Compound	Symmetry	Theory	Interband ε_2 at 0.5 eV	Interband ε_2 at 0.75 eV	Interband ε_2 at 1 eV	Interband ε_2 at 1.25 eV	Interband ε_2 at 1.5 eV	Interband ε_2 at 2 eV
intermetallic Zr3Ti	P63/mmc, No. 194	r2SCAN	49	56	50	40	31	30